First-principles data

transition state of the gas-phase reaction Si(CH3)2(N(CH3)2)2 + cyclo[NHSiH2NHSiH2] → Si(CH3)2(N(CH3)2)(cyclo[NSiH2NHSiH2]) + HN(CH3)2, singlet path; second reactant: a molecular model of a silazane ring of two Si; surface modeled: silicon nitride by ωB97X-D3(BJ) → magnitude of the imaginary frequency 140 cm-1, total Hirshfeld charge on the first reactant's atoms 0.37 e
transition state of the gas-phase abstraction Ru(cymene)(tmm) + H → Ru(cyclo[C(C(CH3)2)CHCHC(CH3)CHCH])(tmm) + H2, doublet path; cymene: p-cymene, tmm: trimethylenemethane by ωB97X-D3(BJ) → magnitude of the imaginary frequency 1254 cm-1, total Hirshfeld charge on the first reactant's atoms 0.03 e, net spin population on the first reactant's atoms 0.53
transition state of the gas-phase abstraction Ru(CH2CHCHCH2)(PhEt) + H → Ru(cyclo[C(CHCH3)CHCHCHCHCH])(CH2CHCHCH2) + H2, doublet path; PhEt: ethylbenzene by ωB97X-D3(BJ) → magnitude of the imaginary frequency 1410 cm-1, total Hirshfeld charge on the first reactant's atoms 0.03 e, net spin population on the first reactant's atoms 0.52
transition state of the gas-phase ligand exchange Mo(CH2CHCH2)Cp(CO)2 + Al(CH3)3 → Mo(CH2CHCH2)(CH3)(CO)2 + Al(CH3)2Cp, singlet PES, step 1/2 by ωB97X-D3(BJ) → magnitude of the imaginary frequency 143 cm-1, total Hirshfeld charge on the first reactant's atoms 0.19 e
transition state of the gas-phase oxidative addition Mo(CH2CHCH2)Cp(CO) + H2 → MoH2(CH2CHCH2)Cp(CO), singlet PES, step 2/2 by ωB97X-D3(BJ) → magnitude of the imaginary frequency 509 cm-1, total Hirshfeld charge on the first reactant's atoms 0.06 e
transition state for the gas-phase silylation reaction SiH<sub>2</sub>Cl<sub>2</sub> + Si<sub>2</sub>Cl<sub>6</sub> → SiHCl<sub>2</sub>SiCl<sub>3</sub> + SiHCl<sub>3</sub>, along the singlet reaction coordinate by ωB97X-D3(BJ) → magnitude of the imaginary frequency 206 cm-1, Si-Si distance (additional bond between the two reactants) 2.60 Å, Si-Si Mayer bond order (additional bond between the two reactants) 0.37, total Hirshfeld charge on the first reactant's atoms 0.06 e
the transition state of the gas-phase ligand exchange IrF6 + BCl3 → IrClF5 + BCl2F, quartet path, step 2 of 2 by ωB97X-D3(BJ) → magnitude of the imaginary frequency 147 cm-1, F-B distance (additional bond between the two reactants) 1.55 Å, F-B Mayer bond order (additional bond between the two reactants) 0.70, total Hirshfeld charge on the first reactant's atoms 0.02 e, net spin population on the first reactant's atoms 1.97
transition state of the gas-phase oxidative addition Ir(acac)(cod) + HI → IrH(acac)(cod)I, singlet path; acac: acetylacetonate, cod: 1,5-cyclooctadiene by ωB97X-D3(BJ) → magnitude of the imaginary frequency 94 cm-1, total Hirshfeld charge on the first reactant's atoms 0.18 e
saddle point for gas-phase formation of CH<sub>3</sub>SiH<sub>2</sub>SiH<sub>3</sub> from SiH<sub>3</sub>CH<sub>3</sub> and SiH<sub>2</sub> by insertion, along the singlet reaction coordinate by ωB97X-D3(BJ) → magnitude of the imaginary frequency 131 cm-1, total Hirshfeld charge on the first reactant's atoms 0.12 e
the transition state of the gas-phase reaction HF + Si(OH)3(Si(OH)3) → SiH(OH)3 + SiF(OH)3, singlet path; second reactant: a molecular model of an oxygen vacancy, which is an Si-Si bond; surface modeled: silica by ωB97X-D3(BJ) → magnitude of the imaginary frequency 1053 cm-1, H-Si distance (additional bond between the two reactants) 1.73 Å, H-Si Mayer bond order (additional bond between the two reactants) 0.27, total Hirshfeld charge on the first reactant's atoms -0.20 e
transition state for gas-phase ligand exchange between CuCl and SiH<sub>2</sub>Cl<sub>2</sub> to give CuH and SiHCl<sub>3</sub>, along the singlet reaction coordinate by ωB97X-D3(BJ) → magnitude of the imaginary frequency 155 cm-1, Cu-Si distance (additional bond between the two reactants) 2.27 Å, Cu-Si Mayer bond order (additional bond between the two reactants) 0.62, total Hirshfeld charge on the first reactant's atoms 0.13 e
transition state of the gas-phase reaction Ru(dmpd)2 + Si(NH2)4 → Ru(NHSi(NH2)3)(dmpd) + Hdmpd, singlet path; second reactant: a molecular model of an amino group; surface modeled: silicon nitride; Hdmpd: 2,4-dimethyl-1,3-pentadiene, dmpd: 2,4-dimethylpentadienyl by ωB97X-D3(BJ) → magnitude of the imaginary frequency 1125 cm-1, total Hirshfeld charge on the first reactant's atoms 0.10 e
the transition state of the gas-phase oxidative addition MoCp2 + CH3OH → MoH(CH3O)Cp2, triplet path by ωB97X-D3(BJ) → magnitude of the imaginary frequency 888 cm-1, total Hirshfeld charge on the first reactant's atoms 0.37 e, net spin population on the first reactant's atoms 1.65
the transition state of the gas-phase reaction HfCp2Cl2 + Si(OH)2(OSiH3)2 → Hf(OSi(OH)(OSiH3)2)Cp2Cl + HCl, singlet path; second reactant: a molecular model of a geminal silanol; surface modeled: silica by ωB97X-D3(BJ) → magnitude of the imaginary frequency 107 cm-1, total Hirshfeld charge on the first reactant's atoms 0.06 e
gas-phase abstraction TS connecting the reactants Al(C<sub>2</sub>H<sub>5</sub>)<sub>3</sub> + CH<sub>3</sub> to the products Al(CH<sub>3</sub>CH)(C<sub>2</sub>H<sub>5</sub>)<sub>2</sub> + CH<sub>4</sub>, doublet PES by ωB97X-D3(BJ) → magnitude of the imaginary frequency 1484 cm-1, total Hirshfeld charge on the first reactant's atoms 0.01 e, net spin population on the first reactant's atoms 0.43
saddle point for the gas-phase SnCl<sub>2</sub> + H → SnCl + HCl abstraction reaction, doublet PES by ωB97X-D3(BJ) → magnitude of the imaginary frequency 580 cm-1, Sn-H distance (additional bond between the two reactants) 1.97 Å, Sn-H Mayer bond order (additional bond between the two reactants) 0.51, total Hirshfeld charge on the first reactant's atoms -0.03 e, net spin population on the first reactant's atoms 0.79
activated complex in the gas-phase reaction between Al(CH<sub>3</sub>)<sub>3</sub> and cyclic NHSiH<sub>2</sub>NHSiH<sub>2</sub> yielding Al(NHSiH<sub>2</sub>NHSiH<sub>2</sub>CH<sub>3</sub>)(CH<sub>3</sub>)<sub>2</sub>, singlet path; second reactant: a molecular model of a silazane ring of two Si; surface modeled: silicon nitride by ωB97X-D3(BJ) → magnitude of the imaginary frequency 234 cm-1, Al-Si distance (additional bond between the two reactants) 2.74 Å, Al-Si Mayer bond order (additional bond between the two reactants) 0.17, total Hirshfeld charge on the first reactant's atoms -0.04 e
TS of the oxidative addition IrCl3(g) + H2(g) → IrH2Cl3(g), singlet path, step 2 of 2 by ωB97X-D3(BJ) → magnitude of the imaginary frequency 373 cm-1, total Hirshfeld charge on the first reactant's atoms -0.10 e
transition state for gas-phase ligand exchange between Sn(CH<sub>3</sub>)<sub>4</sub> and AlH<sub>3</sub> to give SnH(CH<sub>3</sub>)<sub>3</sub> and AlH<sub>2</sub>(CH<sub>3</sub>), along the singlet reaction coordinate by ωB97X-D3(BJ) → magnitude of the imaginary frequency 188 cm-1, Sn-Al distance (additional bond between the two reactants) 2.87 Å, Sn-Al Mayer bond order (additional bond between the two reactants) 0.26, total Hirshfeld charge on the first reactant's atoms 0.19 e
TS of the protolysis TiCl<sub>4</sub>(g) + HN(CH<sub>3</sub>)<sub>2</sub>(g) → Ti(N(CH<sub>3</sub>)<sub>2</sub>)Cl<sub>3</sub>(g) + HCl(g), along the singlet reaction coordinate by ωB97X-D3(BJ) → magnitude of the imaginary frequency 566 cm-1, total Hirshfeld charge on the first reactant's atoms -0.19 e
transition state of the gas-phase reaction Si(CH3)3(N(CH3)2) + HOSiH2OSiH2OH → Si(CH3)3(OSiH2OSiH2OH) + HN(CH3)2, singlet path; second reactant: a molecular model of a pair of neighbouring silanols; surface modeled: silica by ωB97X-D3(BJ) → magnitude of the imaginary frequency 100 cm-1, total Hirshfeld charge on the first reactant's atoms 0.40 e
transition state of the gas-phase reaction Al(CH3CH(CH3)O)(CH3)2 + SiH(OSiH3)3 → Al(Si(OSiH3)3)(CH3)2 + CH3CH(CH3)OH, singlet path, step 2 of 2; second reactant: a molecular model of a hydride; surface modeled: silica by ωB97X-D3(BJ) (remark: another of the model's groups binds in the highest saddle, which may lie too low) → magnitude of the imaginary frequency 108 cm-1, Al-O distance (additional bond between the two reactants) 1.95 Å, Al-O Mayer bond order (additional bond between the two reactants) 0.47, total Hirshfeld charge on the first reactant's atoms 0.08 e
transition state for the gas-phase silylation reaction B(CH<sub>3</sub>)<sub>3</sub> + SiH<sub>4</sub> → CH<sub>3</sub>B(CH<sub>3</sub>)SiH<sub>3</sub> + CH<sub>4</sub>, along the singlet reaction coordinate by ωB97X-D3(BJ) → magnitude of the imaginary frequency 1003 cm-1, B-H distance (additional bond between the two reactants) 1.26 Å, B-H Mayer bond order (additional bond between the two reactants) 0.34, total Hirshfeld charge on the first reactant's atoms -0.08 e
transition state of the gas-phase protolysis Pt(MeCp)(CH3)3 + HI → Pt(CH3)3I + MeCpH, singlet path; MeCpH: 1-methylcyclopentadiene by ωB97X-D3(BJ) → magnitude of the imaginary frequency 817 cm-1, total Hirshfeld charge on the first reactant's atoms 0.40 e